{"compound": "Th2N3H", "space_group": "P3m1", "experimental value": "Th2N3H (monoclinic): density 9.76 g/cm³ (powder, X-ray density)", "method": "r2SCAN+rVV10", "ρ [g cm⁻³]": 9.93, "energy above the convex hull of competing phases [meV per atom]": 4, "energy of cohesion [eV atom⁻¹]": 6.46}
{"compound": "Er2MgCu2", "space_group": "P4/mbm", "system": "(201) surface", "method": "RPBE", "RPBE ΔE_ads(*N) [eV]": -1.90}
{"compound": "F11S8Sm9", "space_group": "No. 44", "method": "r2SCAN meta-GGA", "ρ [g cm⁻³]": 6.44, "energy above the convex hull of competing phases [meV per atom]": 42}
{"compound": "Si: silicon with 1 Pd and 2 H added, and 1 Si removed, in charge state −1, structure 93c13d", "method": "PBEsol", "energy difference ΔE with respect to the starting configuration [eV]": -0.65}